We ran GGA-PBEsol on ordered Hf₀.₅Zr₀.₅ [#187] ((0001)-plane biaxial strain: -3%) and found that its frequency of the lowest Γ-point optical mode (negative values denote imaginary frequencies) is 68.29 1/cm.

We ran SevenNet-0 (machine-learned potential) on wurtzite GaN [#186] (at 5 gigapascals) and found that its frequency of the lowest Γ-point optical mode (negative values denote imaginary frequencies) is 133.6 1/cm.

When Cs2GeCl6 [Fm-3m] (-1.5% biaxial strain in the (001) plane) is calculated with GGA-PBE, the frequency of the lowest Γ-point optical mode (negative values denote imaginary frequencies) is 47.57 1/cm.

We ran GGA-PBE on Al₂ScYN₄ [#25] and found that its frequency of the lowest Γ-point optical mode (negative values denote imaginary frequencies) is -196.3 1/cm.

When Cs₂TeI₆ [#225] is calculated with GGA-PBEsol, the frequency of the lowest Γ-point optical mode (negative values denote imaginary frequencies) is 12.66 1/cm, the average high-frequency dielectric constant is 5.944, the n_∞ (orientational average) is 2.438 and the linear birefringence (e-ray index minus o-ray index) is 0.000.

We ran SevenNet-0 (machine-learned potential) on In₂RuLi [#225] ((110)-plane biaxial strain: +3%) and found that its frequency of the lowest Γ-point optical mode (negative values denote imaginary frequencies) is 54.46 1/cm.

When ordered CdSe₀.₅Te₀.₅ [#160] is calculated with AM05, the frequency of the lowest Γ-point optical mode (negative values denote imaginary frequencies) is 32.33 1/cm.

We ran PET-OMat-S (machine-learned potential) on Ge₆S₃Se₂Te [#10] and found that its frequency of the lowest Γ-point optical mode (negative values denote imaginary frequencies) is -128.7 1/cm.

We ran GGA-PBE on zinc-blende GeC [#216] (+2.4% strain applied along the [111] axis) and found that its frequency of the lowest Γ-point optical mode (negative values denote imaginary frequencies) is 613.4 1/cm, its average high-frequency dielectric constant is 8.302, its n_∞ (orientational average) is 2.881 and its linear birefringence (e-ray index minus o-ray index) is 0.083.

When Ga4TeSe2S [P3m1] is calculated with PBE+D3(BJ), the frequency of the lowest Γ-point optical mode (negative values denote imaginary frequencies) is 19.55 1/cm.

We ran PET-OMat-S (machine-learned potential) on Co3Fe [Pm-3m] and found that its frequency of the lowest Γ-point optical mode (negative values denote imaginary frequencies) is 189.4 1/cm.

We ran GFN1-xTB (tight binding) on ordered Si₀.₁₂₅Ge₀.₈₇₅ [#215] and found that its frequency of the lowest Γ-point optical mode (negative values denote imaginary frequencies) is 60.91 1/cm.